DFT results

RuO4 (space group C2/c, no. 15) (+2% biaxial (001) strain at constant perpendicular cell length) was studied in rev-vdW-DF2, where its ΔE vs. the undeformed cell equals 0.105 meV atom⁻¹ and its mean biaxial stress (tension positive) equals 0.477 GPa. Within PET-MAD-S 1.6 (machine-learned potential), NiAgPd2In2 (space group P3m1, no. 156) ((11-20)-plane biaxial strain: +1%) is found to have a ΔE vs. the undeformed cell of 1.814 meV atom⁻¹ and a mean biaxial stress (tension positive) of 1.756 GPa. Sc3S (space group Cmcm, no. 63) (ε_[010] = +1.5%, uniaxial) was studied in MACE-MPA-0 (machine-learned potential), where its ΔE vs. the undeformed cell equals 0.764 meV atom⁻¹ and its σ_uniaxial (tensile > 0) equals 0.821 GPa. Ga2Al3N5 (space group Imm2, no. 44) (sheared by +2.25% between the [001] and [100] axes) was studied in PBEsol, where its ΔE vs. the undeformed cell equals 2.850 meV atom⁻¹ and its shear stress σs equals 3.750 GPa. Within PBEsol, face-centered cubic Au ((111)-plane biaxial strain: -0.75%) (remark: doubtful) is found to have a ΔE vs. the undeformed cell of 0.536 meV atom⁻¹. Within r2SCAN, PtIn2GeO6 (space group R3, no. 146) (ε_[0001] = +3.6%, uniaxial) is found to have a ΔE vs. the undeformed cell of 5.853 meV atom⁻¹ and a σ_uniaxial (tensile > 0) of 4.495 GPa. MnTiF6 (space group Fm-3m, no. 225) ((111)-plane biaxial strain: -1.5%) was studied in PET-OMat-S (machine-learned potential), where its ΔE vs. the undeformed cell equals 1.319 meV atom⁻¹ and its mean biaxial stress (tension positive) equals -1.003 GPa. Within PET-OMat-S (machine-learned potential), In3GaAs4 (space group I4/mmm, no. 139) ((001)-plane biaxial strain: -0.8%) is found to have a ΔE vs. the undeformed cell of 1.163 meV atom⁻¹ and a mean biaxial stress (tension positive) of -1.040 GPa. Sc4CSeS2 (space group P-1, no. 2) ((001)-plane biaxial strain: -2.4%) was studied in PET-OMat-S (machine-learned potential), where its ΔE vs. the undeformed cell equals 12.65 meV atom⁻¹ and its mean biaxial stress (tension positive) equals -5.084 GPa. AgAlGeS4 (space group I-4, no. 82) (ε_[001] = -2%, uniaxial) was studied in PET-OMAD-S+D3(BJ) (machine-learned potential), where its ΔE vs. the undeformed cell equals 0.703 meV atom⁻¹ and its σ_uniaxial (tensile > 0) equals -0.523 GPa. In5AlP6 (space group Pm, no. 6) ((010)-plane biaxial strain: +1.5%) was studied in MACE-MPA-0 (machine-learned potential), where its ΔE vs. the undeformed cell equals 4.739 meV atom⁻¹ and its mean biaxial stress (tension positive) equals 1.956 GPa. Within HSE12s+SOC, PtPd2Au (space group P4/mmm, no. 123) ((001)-plane biaxial strain: +3%) (remark: doubtful) is found to have a ΔE vs. the undeformed cell of 8.382 meV atom⁻¹. Within EAM (force field), Fe7Ni3 (space group C2/m) (+2% uniaxial strain along [001], other dimensions held) is found to have a ΔE vs. the undeformed cell of 4.637 meV atom⁻¹ and a σ_uniaxial (tensile > 0) of 6.223 GPa. Ag2HgSnSe4 (space group Pmn21) (-2% uniaxial strain along [001]) was studied in MACE-MPA-0 (machine-learned potential), where its ΔE vs. the undeformed cell equals 1.816 meV atom⁻¹ and its σ_uniaxial (tensile > 0) equals -0.980 GPa. HfTe5 (space group Cmcm, no. 63) (ε_[100] = -1.5%, uniaxial) was studied in PET-MAD-S 1.6+D3(BJ) (machine-learned potential), where its ΔE vs. the undeformed cell equals 1.460 meV atom⁻¹ and its σ_uniaxial (tensile > 0) equals -0.944 GPa. Y2CoNi3Si4 (space group P-4m2, no. 115) ((100)-plane biaxial strain: +0.5%) was studied in PET-OMat-S (machine-learned potential), where its ΔE vs. the undeformed cell equals 0.533 meV atom⁻¹ and its mean biaxial stress (tension positive) equals 1.153 GPa.